Ga in place of Zn at the 180° domain wall on (11-20) in wurtzite ZnO, the armchair inversion boundary, charge +1, one defect per 116 Å² of wall, wall moving held flat by LDA on r2SCAN+rVV10 geometries (remark: not checked against measurements; uncorrected for its images' field, which can attract the wall) → barrier for the wall to step through the defect (easier direction) 1.030 eV, barrier for the wall to step through the defect (harder direction) 1.030 eV, highest overall climb for the wall to pass the defect (easier direction) 1.073 eV, highest overall climb for the wall to pass the defect (harder direction) 1.074 eV
vacant O site at the 180° domain wall lying in the (100) plane of the polar o-phase (Pca2₁) of HfO2, with the tetragonal pattern reversed and the polar layers in register, charge 0, defect at (0.25, 0.25, 0.25) of the non-polar parent's cell, 4-fold O site, one defect per 51 Å² of wall, wall moving with oxygen crossing the cation plane by PBEsol on r2SCAN+rVV10 geometries (remark: not checked against measurements) → barrier for the wall to step through the defect (easier direction) 0.068 eV, barrier for the wall to step through the defect (harder direction) 0.232 eV, highest overall climb for the wall to pass the defect (easier direction) 0.232 eV, highest overall climb for the wall to pass the defect (harder direction) 0.232 eV, barrier for the same area of wall without the defect 0.103 eV